First-principles data

orthorhombic FeCrRhO4 (space group Imma, #74), double counting: fixed, bands: pbesol, kelvin: 600, wavelength: 633 / PBEsol+DMFT at 600 K with no U on the anions and a fixed double counting / DMFT reflectance at 633 nm 28 % / α(633 nm) from DMFT 13.2 per μm / DMFT absorption onset (α = 5 μm⁻¹) in the insulating state 1.4 eV / solar-weighted absorptance of the 200-nm-thick insulator film from dynamical mean-field theory 64 %
triclinic YTiO3 (space group P-1, #2), double counting: following, bands: r2scan, kelvin: 600, wavelength: 633 / r2SCAN+DMFT at 600 K with no U on the anions / DMFT reflectance at 633 nm 38 % / α(633 nm) from DMFT 36.8 per μm / DMFT absorption onset (α = 5 μm⁻¹) in the insulating state 0.9 eV / solar-weighted absorptance of the 200-nm-thick insulator film from dynamical mean-field theory 85 %
orthorhombic PbCuCrS3 (space group Cmcm, #63), double counting: following, bands: r2scan, kelvin: 600, wavelength: 633 / r2SCAN+DMFT at 600 K with no U on the anions / DMFT reflectance at 633 nm 44 % / α(633 nm) from DMFT 28.2 per μm / DMFT absorption onset (α = 5 μm⁻¹) in the insulating state 1.1 eV / solar-weighted absorptance of the 200-nm-thick insulator film from dynamical mean-field theory 81 %
rhombohedral NiTcO3 (space group R-3, #148), u: 8.8, double counting: following, bands: r2scan, kelvin: 600, wavelength: 633 / r2SCAN+DMFT at 600 K with U = 8.8 eV and no U on the anions / DMFT reflectance at 633 nm 19 % / α(633 nm) from DMFT 11.7 per μm / DMFT absorption onset (α = 5 μm⁻¹) in the insulating state 0.8 eV / solar-weighted absorptance of the 200-nm-thick insulator film from dynamical mean-field theory 89 %